PtNiF2 (R-3m)
functional: r2SCAN+rVV10
density of states N(E) averaged over approximately EF ± 0.2 eV: 0.391 states/eV per atom
average electron speed at the Fermi level: 4.634 10⁵ m/s
spin polarization near EF: -60.02 %
largest local magnetic moment (spin contribution): 1.705 μB

Hf4SiN2 (Cmcm), germanium dopant on a silicon site (Ge_Si), 1 in 4
functional: r2SCAN+SOC
remark: doubtful: it includes the strain energy of another functional's geometry
substitution energy E_sub: 0.19 eV

La2Pd3AuAs4 (P-4m2), neutral Pd vacancy (5-fold site), 30-atom cell
functional: r2SCAN meta-GGA
density of states N(E) averaged over approximately EF ± 0.4 eV: 0.385 states/eV per atom

InAsS (P21/m), Te substituting for As, 1 in 8
functional: DFT-LDA
remark: doubtful: it includes the strain energy of another functional's geometry
substitution energy E_sub: 0.12 eV